DFT results

HSE06 on r²SCAN geometries predicts that an O atom (bonded to 1 Ga and 3 Zn; 2.81 Å from the defect) at an O vacancy (charge +2; the missing O was bonded to 4 Zn; nearest metals Zn at 1.9 Å, Zn at 2.0 Å, Zn at 2.3 Å, Zn at 2.4 Å and Ga at 2.9 Å) in a-Ga-Zn-O (cation ratio Ga:Zn = 1:5) (remark: such values missed their lab check; a learned potential made the glass) has a ¹⁷O quadrupole coupling constant (C_Q) of -2.10 MHz.

r²SCAN predicts that an O atom (bonded to 1 Ga and 2 Zn; 3.50 Å from the defect) at an O vacancy holding one H (charge -1; as H on metal; the missing O was bonded to 3 Ga; nearest metals Ga at 1.5 Å, Ga at 1.9 Å, Ga at 2.0 Å, Zn at 2.5 Å and Zn at 3.4 Å) in a-Ga-Zn-O (cation ratio Ga:Zn = 1:2) (remark: such values missed their lab check; a learned potential made the glass; it may ionize in a larger cell; metals trap two of the electrons, and in HSE06 such forms are almost never as stable as charge +1) has a ¹⁷O quadrupole coupling constant (C_Q) of 5.78 MHz and a quadrupolar asymmetry of 0.27.

LAK on r²SCAN geometries predicts that an O atom (bonded to 1 In and 3 Zn; 2.95 Å from the defect) at an O vacancy holding one H (charge +1; as H on metal; the missing O was bonded to 1 In and 3 Zn; nearest metals Zn at 1.8 Å, Zn at 2.0 Å, In at 2.4 Å, Zn at 2.5 Å and Zn at 3.0 Å) in a-In-Zn-O (cation ratio In:Zn = 1:3) (remark: such values missed their lab check; a learned potential made the glass) has a ¹⁷O quadrupole coupling constant (C_Q) of -2.27 MHz.

r²SCAN gives an O atom (bonded to 2 In and 1 Ga; 2.60 Å from the defect) at interstitial H (charge -1; as H on metal; nearest metals Ga at 1.5 Å, In at 2.3 Å, Ga at 3.2 Å, In at 3.3 Å and Ga at 3.3 Å) in a-In-Ga-O (cation ratio In:Ga = 1:1) (remark: such values missed their lab check; a learned potential made the glass; usually not the lowest form at this charge) a ¹⁷O quadrupole coupling constant (C_Q) of 5.90 MHz and a quadrupolar asymmetry of 0.49.

HSE06 on r²SCAN geometries gives an O atom (bonded to 2 Ga and 1 Zn; 3.43 Å from the defect) at interstitial H (charge -1; as a hydroxyl; nearest metals Ga at 2.5 Å, Ga at 2.6 Å, Ga at 2.6 Å, In at 2.8 Å and In at 2.8 Å) in amorphous In-Ga-Zn-O (In:Ga:Zn = 3:2:1) (remark: such values missed their lab check; a learned potential made the glass; it may ionize in a larger cell; metals trap two of the electrons, and in HSE06 such forms are almost never as stable as charge +1; includes a lasting rearrangement of the glass; the sign means little, as η is near 1) a ¹⁷O quadrupole coupling constant (C_Q) of 4.92 MHz.

LAK on r²SCAN geometries predicts that an O atom (bonded to 1 In and 4 Zn; 1.79 Å from the defect) at an O vacancy holding two H (charge +2; as one H on metal and a hydroxyl; the missing O was bonded to 2 In and 2 Zn; nearest metals Zn at 1.8 Å, In at 2.4 Å, In at 2.4 Å, Zn at 2.8 Å and Zn at 3.6 Å) in a-In-Zn-O (cation ratio In:Zn = 1:5) (remark: such values missed their lab check; a learned potential made the glass; the sign means little, as η is near 1) has a ¹⁷O quadrupole coupling constant (C_Q) of -2.47 MHz.

LAK on r²SCAN geometries predicts that an O atom (bonded to 2 In and 1 Zn; 1.50 Å from the defect) at interstitial H (charge +1; as a hydroxyl; nearest metals In at 2.4 Å, Zn at 2.5 Å, In at 2.6 Å, In at 2.7 Å and In at 3.0 Å) in amorphous In-Ga-Zn-O (In:Ga:Zn = 5:1:6) (remark: such values missed their lab check; a learned potential made the glass) has a ¹⁷O quadrupole coupling constant (C_Q) of 2.19 MHz.

LAK on r²SCAN geometries predicts that an O atom (bonded to 2 In, 1 Ga and 1 Zn; 3.97 Å from the defect) at interstitial H (charge +1; as a hydroxyl; nearest metals Ga at 2.3 Å, In at 2.5 Å, Zn at 2.5 Å, In at 2.8 Å and In at 3.4 Å) in InGaZnO4 with an amorphous structure (remark: such values missed their lab check; a learned potential made the glass; includes a lasting rearrangement of the glass) has a ¹⁷O quadrupole coupling constant (C_Q) of 2.07 MHz.

HSE06 on r²SCAN geometries predicts that an O atom (bonded to 3 Ga; 3.85 Å from the defect) at interstitial H (charge -1; as a hydroxyl; nearest metals Ga at 2.4 Å, Ga at 2.5 Å, Ga at 2.5 Å, Ga at 2.6 Å and Zn at 2.6 Å) in a-Ga-Zn-O (cation ratio Ga:Zn = 5:1) (remark: such values missed their lab check; a learned potential made the glass; metals trap two of the electrons; includes a lasting rearrangement of the glass) has a ¹⁷O quadrupole coupling constant (C_Q) of 6.14 MHz.

r²SCAN predicts that an O atom (bonded to 2 In and 1 Ga; to 3 In and 1 Ga without the defect; 2.47 Å from the defect) at interstitial H (charge +1; as a hydroxyl; nearest metals In at 2.5 Å, In at 2.6 Å, In at 2.8 Å, Ga at 2.9 Å and In at 3.0 Å) in a-In-Ga-O (cation ratio In:Ga = 2:1) (remark: such values missed their lab check; a learned potential made the glass; includes a lasting rearrangement of the glass) has a ¹⁷O quadrupole coupling constant (C_Q) of -3.05 MHz and a quadrupolar asymmetry of 0.61.

HSE06 on r²SCAN geometries predicts that an O atom (bonded to 3 Ga; 3.51 Å from the defect) at interstitial H (charge +1; as a hydroxyl; nearest metals Ga at 2.4 Å, Ga at 2.5 Å, Ga at 2.6 Å, Ga at 3.0 Å and Ga at 3.4 Å) in a-In-Ga-O (cation ratio In:Ga = 1:5) (remark: such values missed their lab check; a learned potential made the glass) has a ¹⁷O quadrupole coupling constant (C_Q) of 4.59 MHz.

HSE06 on r²SCAN geometries gives an O atom (bonded to 4 In; 3.66 Å from the defect) at interstitial H (charge -1; as H on metal; nearest metals Zn at 1.8 Å, In at 2.0 Å, In at 3.3 Å, In at 3.3 Å and In at 3.4 Å) in a-In-Zn-O (cation ratio In:Zn = 5:1) (remark: such values missed their lab check; a learned potential made the glass; usually not the lowest form at this charge) a ¹⁷O quadrupole coupling constant (C_Q) of 2.46 MHz.

HSE06 on r²SCAN geometries gives an O atom (bonded to 4 In; 3.62 Å from the defect) at an O vacancy holding one H (charge +1; as H on metal; the missing O was bonded to 1 In and 2 Zn; nearest metals Zn at 1.8 Å, In at 2.0 Å, Zn at 2.6 Å, Zn at 3.4 Å and Zn at 3.4 Å) in amorphous In-Ga-Zn-O (In:Ga:Zn = 2:1:3) (remark: such values missed their lab check; a learned potential made the glass) a ¹⁷O quadrupole coupling constant (C_Q) of -3.67 MHz.

LAK on r²SCAN geometries predicts that an O atom (bonded to 2 In and 2 Zn; 2.63 Å from the defect) at an O vacancy with one H 2.3 Å away (charge -1; as H on metal; the missing O was bonded to 2 In and 1 Zn; the metals nearest to the vacant site are In at 1.6 Å, In at 1.8 Å, Zn at 2.3 Å, Zn at 2.8 Å and Zn at 3.3 Å) in amorphous In-Ga-Zn-O (In:Ga:Zn = 2:1:2) (remark: such values missed their lab check; a learned potential made the glass; metals trap two of the electrons, and in HSE06 such forms are almost never as stable as charge +1) has a ¹⁷O quadrupole coupling constant (C_Q) of 1.42 MHz.

HSE06 on r²SCAN geometries predicts that an O atom (bonded to 1 In, 1 Ga and 1 Zn at 1.88 to 2.15 Å) in amorphous In-Ga-Zn-O (In:Ga:Zn = 1:2:1) (defect-free, quenched sample 7) (remark: such values missed their lab check; a learned potential made the glass; the sign means little, as η is near 1) has a ¹⁷O quadrupole coupling constant (C_Q) of 4.01 MHz.

LAK on r²SCAN geometries gives an O atom (bonded to 2 In, 1 Ga and 1 Zn; 3.36 Å from the defect) at interstitial H (charge -1; as H on metal; nearest metals Zn at 1.6 Å, Ga at 1.9 Å, Ga at 2.7 Å, Zn at 2.7 Å and Zn at 3.6 Å) in amorphous In-Ga-Zn-O (In:Ga:Zn = 1:3:2) (remark: such values missed their lab check; a learned potential made the glass; usually not the lowest form at this charge) a ¹⁷O quadrupole coupling constant (C_Q) of 3.19 MHz.